Simulation summary

AgCe2Cs3S6 (C2/m)
functional: r2SCAN+rVV10 shifted to the HSE06 gap
n (λ = 589 nm, E nearly ⊥ ab): 2.48
refractive index for 589 nm light polarised parallel to the b-axis: 3.28
refractive index n at 6° from [100] (λ = 589 nm): 3.65

Al5Ni2Sr (Immm)
functional: r²SCAN
remark: metallic, and in good metals electrons carry most of the heat
Pugh ratio (K/G): 1.42
longitudinal sound velocity vL: 6.32 km s⁻¹
shear sound velocity: 3.81 km s⁻¹
vm: 4.21 km s⁻¹
Debye temperature θD: 484 K
minimum lattice thermal conductivity κ_min: 1.2 W/(m K)